DFT results

* cubic Mo12IrRh3 in #202: SevenNet-0 (machine-learned potential) cell volume per atom 15.5 Å³/atom
* hexagonal YIrAl in #189: N12 cell volume per atom 18.6 Å³/atom
* monoclinic Mg2Ni10As3P in #5: r²SCAN cell volume per atom 12.9 Å³/atom
* rhombohedral Pb4ZnS2Se3 in #166: PBEsol cell volume per atom 25.1 Å³/atom